Simulation summary

Calculations on substitutional beryllium on the aluminum site in α-alumina (R3̄c) (charge +1, spin 1, about C1 symmetry, nucleus: O with 4 Al at 1.88 to 2.02 Å, 2.45 Å from the atom with the most spin) with HSE06 hybrid DFT yield a p-projected spin magnetization within the atom's PAW sphere of 0.130 electrons.
With HSE06 hybrid DFT, we obtain for F on O's site next to In on Hf's site in monoclinic HfO2 (P21/c) (charge -1, spin 1/2, on the O site with 3 Hf at a mean 2.08 Å, about C1 symmetry, nucleus: O with 2 Hf at 2.01 to 2.02 Å and 1 In at 2.29 Å, 2.29 Å from the atom with the most spin) (remark: this charge is never the stable one) a p-projected spin magnetization within the atom's PAW sphere of 0.022 electrons.
With HSE06 hybrid DFT, we obtain for Li on Al's site next to interstitial H in wurtzite AlN (P63mc) (charge +1, spin 1, about Cs symmetry, nucleus: Li with 4 N at 1.90 to 2.16 Å, 1 H at 1.91 Å and 3 Al at 2.50 to 2.54 Å, part of the defect, 2.03 Å from the atom with the most spin) (remark: the ground state is unsure) a p-projected spin magnetization within the atom's PAW sphere of 0.012 electrons.
Calculations on Al on Zr's site next to Al on Zr's site in HfZrO4 (Pc) (polar orthorhombic phase, Hf and Zr in alternate (001) planes, charge -1, spin 1/2, about C1 symmetry, nucleus: O with 1 Al at 1.87 Å and 1 Hf at 2.21 Å, with the most spin) with HSE06 hybrid DFT (remark: this charge is never the stable one) yield a p-projected spin magnetization within the atom's PAW sphere of 0.620 electrons.
With HSE06 hybrid DFT, we obtain for Be on Ga's site next to In on Ga's site in beta-Ga2O3 (C2/m) (charge +1, spin 1, on the Ga site with 4 O at a mean 1.84 Å and the Ga site with 6 O at a mean 2.00 Å, about C1 symmetry, nucleus: O with 1 Be at 1.76 Å, 1 Ga at 2.16 Å and 1 In at 2.26 Å, with the most spin) a p-projected spin magnetization within the atom's PAW sphere of 0.728 electrons.